crystal	space group	system	theory	remark	result
corundum-type Ga2O3	-	P(O), orientationally averaged, 1×10²⁰ cm⁻³ defects in the +5 charge state, P displaced on relaxation into an interstitial–vacancy-like pair, without phonon–carrier scattering	r²SCAN + T-matrix and Boltzmann transport	this method missed its lab check on dopants that give free carriers; the defect's scattering is probably a little low	κL (300 K, boundary MFP 20 nm) 4.34 W/m·K; κL (300 K, boundary MFP 100 nm) 5.84 W/m·K; κL (300 K, boundary MFP 1000 nm) 8.15 W/m·K
O vacancy in the near-interface region of crystalline monoclinic HfO2(001) on amorphous SiO2	-	6.0 Å into the amorphous SiO2 from interface 1, total charge 0, reaction: Si-Si + NH3 → Si-NH2 + H-Si	r2SCAN	one path at one site in one model; only H's modes are counted; not checked against measurements	ZPE correction to Ea,fwd with ordinary hydrogen (protium) -0.146 eV; forward-barrier shift from zero-point motion with deuterium -0.103 eV; ZPE(transition state) − ZPE(final state) for hydrogen -0.060 eV; ZPE(transition state) − ZPE(final state) for deuterium -0.043 eV; zero-point energy of the products minus that of the reactants, with hydrogen -0.085 eV; ΔE_ZPE (reaction, D) -0.060 eV
amorphous ternary oxide containing gallium and zinc in a mole ratio of 1 to 2	-	O atom (bonded to 1 Ga and 2 Zn; 3.47 Å from the defect) at an O vacancy (charge +2; the missing O was bonded to 1 Ga and 3 Zn; nearest metals Zn at 2.5 Å, Zn at 2.7 Å, Zn at 2.8 Å, Zn at 2.9 Å and Ga at 3.0 Å)	r2SCAN	such values missed their lab check; a learned potential made the glass; includes a lasting rearrangement of the glass	nuclear quadrupole coupling constant C_Q of ¹⁷O 4.94 MHz; asymmetry parameter η of the electric field gradient tensor 0.35
outward diffusion of F at the stepped Rh(211) surface	-	1.4 F atoms/nm², from its most stable site up to 2.15 Å deep to that on the surface	RPBE on rescaled rev-vdW-DF2 geometries	not checked against measurements; a host atom moved far off its site; the saddle leads to a state with a displaced host atom	overall activation barrier Ea (not ZPE-corrected) 0.00 eV
gaseous GeMe3(OAc)	-	name: (acetato)trimethylgermane	G0W0@ωB97X-D3(BJ)//ωB97X-D3(BJ)	-	binding energy of occupied level 13, counted from the highest, with levels of like energy grouped 15.8 eV; binding energy of occupied level 14, counted from the highest, with levels of like energy grouped 16.0 eV; binding energy of occupied level 15, counted from the highest, with levels of like energy grouped 16.5 eV; binding energy of occupied level 16, counted from the highest, with levels of like energy grouped 19.0 eV
O vacancy with extra F near the In-terminated InAs(001)/Al2O3 interface	-	0.4 Å into the amorphous Al2O3 from interface 1, the upper cation-terminated (001) face of InAs against Al2O3	HSE06	one site in one model; one charge is only metastable; includes a wider rearrangement of the stack; this method missed its lab check	E(+1/-1) − EV, with EV of InAs 1.31 eV
interstitial O in amorphous InGaZnO4	-	at a site where it rests at charge 0 as a peroxide ion, with O bonded to Ga at 1.87 Å, Zn at 2.24 Å, and O bonded to Zn at 2.02 Å, Zn at 2.17 Å, In at 2.31 Å	HISS	a learned potential made the glass; not checked against measurements, and a related check on crystals missed; a single hole may be bound too weakly; one site in one model; includes a lasting rearrangement of the glass	(-/0) CTL below the CBM 0.95 eV; (-/0) CTL above the VBM 2.60 eV
amorphous ternary oxide containing indium and zinc in a mole ratio of 1 to 5	-	Zn atom (with a share of the trapped electrons; neighbours O at 1.87 and 2.00 Å; nearest metal Zn at 2.35 Å; 1.99 Å from the defect) at an O vacancy holding one H (charge -1; as H on metal; the missing O was bonded to 1 In and 3 Zn; nearest metals Zn at 1.9 Å, Zn at 2.0 Å, Zn at 2.1 Å, In at 2.6 Å and Zn at 3.1 Å)	r2SCAN	not checked against measurements; a learned potential made the glass; metals trap two of the electrons, and in HSE06 such forms are almost never as stable as charge +1; without the cell's charged background, about 0.2 eV higher per unit of positive charge; with the core hole its sign may differ	Zn 1s binding energy shift in the initial-state approximation, relative to the Zn mean in the pristine film 1.28 eV; initial-state chemical shift of the Zn 1s XPS binding energy from the same atom's defect-free value 1.13 eV
bare WC(0001), ending in W	-	ordered monolayer of the thiol C10H5F17S (R-SH → RS* + ½ H2, R = 1H,1H,2H,2H-perfluorodecyl), 2.73 molecules per nm², 1 per cell	r²SCAN+rVV10 on rev-vdW-DF2 geometries	this kind of calculation missed its lab check; such changes were mostly too negative	ΔΦ -1.62 eV
sulfur-doped germanium (Fd-3m) with a substitutional dopant concentration of 6.8×10²⁰ cm⁻³ (1.56 at.%)	-	periodic arrangement of neutral dopant atoms, undoped bulk r2SCAN cell dimensions, without spin-orbit coupling, E_CBM evaluated at L	r2SCAN	not checked against measurements; its carriers are neither clearly free nor bound	undoped-host Γ-valley offset EΓ − Ec -0.062 eV; energy of the Δ valley (0.81 of the way from Γ to X) above the conduction band minimum in the undoped host 0.346 eV
perfect crystal of C11b MoSi2	-	strained in tension perpendicular to (103) at 0 K, lateral lattice vectors frozen, shear not allowed, minimal cell and hence no slip, tensile stress > 0	PBEsol	-	normal traction at 0% strain -0.4 GPa; normal traction at 3% strain 13.2 GPa; normal traction at 6% strain 23.7 GPa; normal traction at 9% strain 31.5 GPa; normal traction at 12% strain 36.9 GPa; normal traction at 15% strain 40.0 GPa
(10-10) face of α-quartz SiO2 carrying 7.6 vicinal silanol groups per nm²	-	etch step (*O)3Si(OH) + HF(g) + HF(g) → (*O)2SiF(OH) + *OH + HF(g) (HF breaking the Si-O back bond, with a second HF as the proton's relay), supercell cross-section 1.31 nm²	r²SCAN+rVV10	this method missed its lab check on barriers	activation energy Ea with respect to the adsorbed reactant state 1.73 eV; transition-state energy minus the sum of the isolated reactant energies 0.55 eV; energy barrier for the reverse reaction, starting from an intermediate 0.28 eV
4H-SiC	#186	Hg(Si), 4H polytype, charge +1, spin 3/2, on the hexagonal site of Si, about C3v symmetry, nucleus: Si with 4 C at 1.86 to 1.88 Å, 1.86 Å from the atom with the most spin, mean of 3 alike, the lower in isotropic coupling's size of 2 such	PBEsol on HSE06 geometries	the isotropic part lacks core polarization	isotropic ²⁹Si hyperfine parameter A_iso 3.62 MHz; anisotropic part b of the silicon-29 hyperfine interaction (where A∥ = a + 2b) -0.28 MHz
amorphous indium gallium zinc oxide with an atomic ratio of In:Ga:Zn = 2:1:3	-	O atom (bonded to 1 In and 4 Zn at 1.90 to 2.25 Å), non-defective cell, melt-quench realization 4	LAK on r²SCAN geometries	such values missed their lab check; a learned potential made the glass; the sign means little, as η is near 1	nuclear quadrupole coupling constant C_Q of ¹⁷O 1.05 MHz
amorphous ternary oxide containing gallium and zinc in a mole ratio of 1 to 1	-	O atom (neighbours Ga at 1.85 Å (which has 4 O), Ga at 1.92 Å (4 O), Ga at 2.01 Å (5 O), Zn at 2.22 Å (4 O); 2.58 Å from the defect) at an O vacancy (charge +2; the missing O was bonded to 1 Ga and 3 Zn; nearest metals Ga at 2.1 Å, Zn at 2.2 Å, Zn at 2.2 Å, Zn at 2.2 Å and Ga at 3.0 Å)	r²SCAN with half a core hole	such values missed their lab check; a learned potential made the glass; includes a lasting rearrangement of the glass	O K-edge XANES onset shift (same atom, with defect minus without) 0.15 eV; O K-edge XANES centroid shift (same atom, with defect minus without) -0.59 eV
BF3 adsorbed on Si(111), with one Cl on each top Si atom	-	coverage 0.87 per nm², intact	r²SCAN+rVV10	-	deformation energy of the substrate 0.00 eV; adsorbate preparation energy 0.00 eV; interaction energy (E_int) of the distorted fragments, adsorbate and surface -0.19 eV; nonlocal dispersion contribution to the adsorption energy -0.12 eV; ΔZPE of adsorption 0.01 eV; highest-frequency harmonic mode of the adsorbate 1451 cm⁻¹
amorphous ternary oxide containing indium and gallium in a mole ratio of 3 to 1	-	In atom (bonded to 5 O; 3.56 Å from the defect) at an O vacancy holding one H (charge +1; as H on metal; the missing O was bonded to 4 In; nearest metals In at 2.2 Å, In at 2.3 Å, In at 2.3 Å, In at 2.4 Å and In at 3.6 Å)	r2SCAN	not checked against measurements; a learned potential made the glass; without the cell's charged background, about 0.2 eV higher per unit of positive charge; with the core hole its sign may differ	In 1s binding energy shift in the initial-state approximation, relative to the In mean in the pristine film 0.46 eV; initial-state chemical shift of the In 1s XPS binding energy from the same atom's defect-free value 0.23 eV
amorphous In-Ga-Zn oxide (In:Ga:Zn = 3:1:2)	-	O atom (bonded to 3 In and 1 Zn; 3.31 Å from the defect) at an O vacancy with one H 2.3 Å away (charge -1; as H on metal; the missing O was bonded to 3 In and 1 Ga; the metals nearest to the vacant site are Ga at 1.8 Å, In at 2.1 Å, In at 2.3 Å, In at 2.7 Å and Zn at 3.0 Å)	HSE06 on r²SCAN geometries	such values missed their lab check; a learned potential made the glass; the structure isn't a minimum in HSE06; it may ionize in a larger cell; metals trap two of the electrons, and in HSE06 such forms are almost never as stable as charge +1	nuclear quadrupole coupling constant C_Q of ¹⁷O 2.96 MHz
amorphous indium gallium zinc oxide with an atomic ratio of In:Ga:Zn = 2:3:1	-	O atom (bonded to 1 In and 2 Ga; 3.12 Å from the defect) at interstitial H (charge +1; as a hydroxyl; nearest metals Ga at 2.4 Å, Ga at 2.7 Å, Ga at 2.7 Å, Ga at 3.4 Å and In at 3.5 Å)	HSE06 on r²SCAN geometries	such values missed their lab check; a learned potential made the glass; the sign means little, as η is near 1	nuclear quadrupole coupling constant C_Q of ¹⁷O 3.70 MHz
lone lead adatom on monolayer WSe2	-	-	HSE06+D3(BJ)//r²SCAN+rVV10	the same calculation in r2SCAN+rVV10 missed its lab check on metal adatoms	E_ads (vs. isolated atom, negative = bound) -1.172 eV
a single Cu adatom at a close-packed step of Pt(100)	-	-	transition-state theory on r²SCAN+rVV10	this method missed its lab check on barriers; the program warned about an electronic state	adatom jump rate per path on the terrace at 25 °C 0.052 s⁻¹; adatom jump rate per path on the terrace at 100 °C 32 s⁻¹; adatom jump rate per path on the terrace at 250 °C 48000 s⁻¹; adatom jump rate per path on the terrace at 400 °C 2.8e+06 s⁻¹
amorphous ternary oxide containing indium and zinc in a mole ratio of 1 to 2	-	O atom (bonded to 2 In and 2 Zn at 1.95 to 2.39 Å), non-defective cell, melt-quench realization 6	LAK on r²SCAN geometries	such values missed their lab check; a learned potential made the glass	nuclear quadrupole coupling constant C_Q of ¹⁷O 2.42 MHz
COOH adsorbed on Al/Cu-terminated θ-CuAl2(101)	-	-	RPBE//rev-vdW-DF2	the same calculation in rev-vdW-DF2 missed its lab check	formation energy referenced to gas-phase H2O, CH4 and H2 2.02 eV
gaseous YH(NEtMe)2	-	name: bis(ethylmethylamido)hydridoyttrium	ωB97M-V//ωB97X-D3(BJ)	-	N 2p AO contribution to the ionized MO (vertical ionization) 71 %; H 1s AO contribution to the ionized MO (vertical ionization) 14 %; Y 4d AO contribution to the ionized MO (vertical ionization) 6 %; C 2p AO contribution to the ionized MO (vertical ionization) 5 %; RMS radius of the vertically ionized orbital 1.7 Å
SiH3Cl on Si-terminated NbSi2(10-12) with 16.3 F atoms per nm² preadsorbed	-	cell cross-section 1.53 nm^2	rev-vdW-DF2	this method missed its lab check on clean surfaces; the surface itself rearranges; an adsorbed state may be short-lived; it may split as it lands; the layer has a lower arrangement that the search missed; may include a further rebuilding of the surface	adsorption energy (negative values indicate binding) -0.27 eV
second intermediate in the aqueous oxidation of the Ge-Si bond of GeH(OH)2-SiH3 (a cluster model of SiGe) by H2O2 with HF	-	3 further explicit waters, etchant at 1 mol/L, its parts already together, multistep oxidation; at this point: with the bond broken and nothing in its place	B3LYP-D4/C-PCM	-	length of the Ge–Si bond to the leaving group 5.962 Å
clean AlN(10-10)	-	N atom (bonded to N, and to N of the surface) of intact adsorbed N2O, coverage 1.08 × 10¹⁴ cm⁻²	HSE06 ΔSCF on r²SCAN+rVV10 geometries	its lab check passed, but had no case like this	N 1s BE (vs. E_vac of the adsorbate-free surface, one-point calibration to experiment) 405.01 eV; N 1s binding energy shift relative to the substrate peak 3.89 eV
bixbyite In2O3	Ia-3	Be on In's site, C2-symmetric In site, charge +3, Be relaxed off the site	r2SCAN	-	distance r(Be–O) to the 4th nearest O (counting atoms neighbouring Be or its site before relaxation) 1.82 Å; Be–O bond-stretching force constant (4th closest O atom among the neighbours of Be and of its original site) 1.6 eV/Å²; distance r(Be–O) to the 5th nearest O (counting atoms neighbouring Be or its site before relaxation) 2.69 Å; Be–O bond-stretching force constant (5th closest O atom among the neighbours of Be and of its original site) 0.3 eV/Å²; distance r(Be–O) to the 6th nearest O (counting atoms neighbouring Be or its site before relaxation) 2.72 Å; Be–O bond-stretching force constant (6th closest O atom among the neighbours of Be and of its original site) 0.4 eV/Å²
bimolecular gas-phase insertion step SiCl2 + CuI → Cu(SiCl2I)	-	-	ωB97M-V//ωB97X-D3(BJ)	this method missed its lab check on activation energies	enthalpy of the singlet transition state for step 2 of 2 relative to the separated reactants at 298 K -91.1 kJ mol⁻¹
the gas-phase dissociation Si(SiMe3)Cl3 → Si(SiMe3)Cl2 + Cl	-	-	CCSD(T)//ωB97X-D3(BJ)	not checked against measurements	bond dissociation energy D_0 4.63 eV
amorphous ternary oxide containing indium and gallium in a mole ratio of 2 to 1	-	In atom (bonded to 5 O; 2.90 Å from the defect) at interstitial H (charge +1; as a hydroxyl; nearest metals In at 2.5 Å, In at 2.7 Å, Ga at 2.7 Å, In at 2.7 Å and In at 2.9 Å)	r2SCAN	not checked against measurements; a learned potential made the glass; without the cell's charged background, about 0.2 eV higher per unit of positive charge; with the core hole its sign may differ	In 1s binding energy shift in the initial-state approximation, relative to the In mean in the pristine film -0.31 eV; initial-state chemical shift of the In 1s XPS binding energy from the same atom's defect-free value 0.24 eV
initially clean β-Si3N4(10-10) with 0.8 N/nm² replaced by Br (3 Br per N)	-	1.32 nm^2 surface supercell	RPBE//r²SCAN+rVV10	a rebuilt layer, which a real surface needn't reach	ΔE_vac vs. the unmodified surface (referenced to the potential deep in the slab) -0.08 eV